{"formula": "gas-phase reaction between Ta(CH3)3Cl2 and atomic O yielding Ta(CH2)(CH3)2Cl2 and OH by abstraction", "xc": "ωB97X-D3(BJ)", "Hirshfeld charge on the Ta in the first product [e]": 0.65, "O-H distance (new bond in the second product) [Å]": 0.98, "O-H Mayer bond order (new bond in the second product)": 0.99, "Hirshfeld charge on the O in the second product [e]": -0.17}